Calculated properties

Q: What does DFT-r2SCAN give for Sr$_{2}$CaRuSe$_{6}$ [I4/m]?
A: The average volume per atom is 26 Å3/atom.

Q: What does DFT-HSE06 give for LaLuSeS [Cm]?
A: The average volume per atom is 24 Å3/atom.

Task: estimate the DFT (LDA) result for GeGa$_{2}$Te$_{4}$ [R$\bar{3}$m].
Answer: average volume per atom 26 Å3/atom

Task: estimate the DFT-HSE06 result for RbLaPbF6 [P3].
Answer: average volume per atom 16 Å3/atom